Simulation summary

We ran LDA on an ultrathin sheet of GeBiSbSe4 (R3m, No. 160) (2 ML) (remark: doubtful) and found that its work function φ is 5.93 eV.
When a neutral Cu-on-Al antisite in θ-Al2Cu (I4/mcm) (24-atom cell, Al-rich) is calculated with SevenNet-l3i5 (machine-learned potential), the E_form is 0.59 eV.
We ran rev-vdW-DF2 on P replacing S in Mo2STe3 (P-3m1, No. 164) (16.7% P-doped) (remark: doubtful) and found that its M_tot per cell is 0.122 μ_B and its maximum spin magnetic moment on a single atom is 0.023 μ_B.
When P replacing S (site 1 of 4) in titanium zirconium sulfide TiZrS4 (P-3m1, No. 164) (3.12% P-doped) is calculated with r2SCAN+D3(BJ), the a-axis length is 3.550 angstrom, the lattice constant c is 22.76 angstrom, the mean dopant–neighbour distance over the 3 closest atoms is 2.457 angstrom and the ΔV_atom/V_atom is -0.876 %.